We ran DFT-PBEsol on SnZrPb₂O₆ in Amm2, #38 and found that its unit-cell parameter a is 4.127 Å, its b-axis length is 8.210 Å, its lattice parameter c is 8.304 Å, its density is 8.503 g/cm^3, its average nearest-neighbor distance ⟨d_NN⟩ is 2.137 Å and its minimum first-shell distance around Sn is 2.004 Å. When cubic GaAs (+3% biaxial strain in the (001) plane) is calculated with bond-order (force field), the softest optical mode frequency at q = 0 (negative if unstable) is 292.6 cm⁻¹. We ran PET-OMAD-S (machine-learned potential) on VTaN₂ in P6̄, #174 (-1% biaxial strain in the (0001) plane) and found that its V/N is 10.2 Å^3/atom. We ran DFT-PBEsol on Na2NiF6 in Fm-3m and found that its electron effective mass is 1.67 m_0.